Calculated properties

Within r²SCAN, V2C (P-3m1, #164) is found to have a net spin moment of 0.00 μ_B/atom.
Within r²SCAN, ScTi2Ga4 (I4/mmm, #139) is found to have a net spin moment of 0.00 μ_B/atom.